[PET-OMat-S (machine-learned potential)] NbTiSi (I4/mmm): elastic modulus C44 = 95.54 GPa, VRH Poisson's ratio = 0.259, speed of sound (longitudinal, polycrystalline) = 6.900 km s⁻¹, transverse sound velocity vt of the polycrystalline aggregate = 3.936 km s⁻¹, elastic Debye temperature θD = 517.8 K
[PET-OMat-S (machine-learned potential)] AuAgIn (#129): elastic modulus C44 = 14.73 GPa, VRH Poisson's ratio = 0.446